W3TaNi4O16 [P2] was studied in r²SCAN, where its density equals 8.05 g/cm³, its energy above competing phases equals 31 meV/atom, its cohesive energy equals 6.02 eV/atom and its states at Fermi level equals 0.23 per eV per atom.